DFT-HSE06 gives La3P2Se (space group Immm) (on the lattice of La3P2S) (remark: without LO-TO splitting) a highest phonon wavenumber at q = 0 (without LO–TO splitting) of 273 cm-1.
r2SCAN+D3(BJ) predicts that cubic FrCsAgInCl6 (space group F-43m, No. 216) has an atomic volume of 28.8 A^3/atom.